formula, space group, case, method, remark, result
SrScAgTe3, Cmcm, -, DFT-r2SCAN, -, average volume per atom 29.5 Å³/atom
Cu3Ti3S8, "R-3m, rhombohedral", -, DFT-r2SCAN, -, D(E) averaged from about 0.4 eV below to about 0.4 eV above EF 0.371 states/eV per atom
MoKCs2F6, "Fm-3m, cubic", "neutral fluorine vacancy (V_F), periodic cell with 30 atoms", DFT-PBEsol, -, total magnetic moment per cell 10 μ_B; largest atomic spin magnetic moment 2.109 μ_B
Cd2Sn4Se5S, Cmmm, -, DFT-HSE06, -, D(E) averaged from about 0.4 eV below to about 0.4 eV above EF 0.054 states/eV per atom
Al4IrYSi2, "P4/mmm, tetragonal", "palladium incorporated on the iridium sublattice (Pd_Ir), on 1 of 4 sublattice sites", DFT-r2SCAN, -, cell parameter a 4.186 Å; unit cell dimension c 8.071 Å; ⟨d⟩ from the doped site to its 8 NNs 2.517 Å; change in average atomic volume 0.095 %
GaInTe3 (010), "Cc, monoclinic", film 12.8 angstroms in thickness, DFT-HSE06, -, calculated bandgap energy 1.64 eV
NaLiReI6, P312, -, BEEF-vdW, not the ground state; doubtful, hole effective mass (harmonic mean over directions) 1.343 m_0
Zr3HfN2, "Amm2, orthorhombic", -, DFT-HSE06, -, D(E) averaged from about 0.2 eV below to about 0.2 eV above EF 0.359 states/eV per atom